compound	case	theory	remark	shortest adsorbate-to-substrate Br–Al bond distance [Å]	longest intra-adsorbate Ti-Br bond length [Å]
TiBr4 adsorbate on gamma-TiAl(110) (Al termination) precovered with Br at 7.3 nm⁻²	1.37 nm² cell	rev-vdW-DF2	the surface itself rearranges; an adsorbed state may be short-lived; the layer has a lower arrangement that the search missed; may include a further rebuilding of the surface	2.83	2.40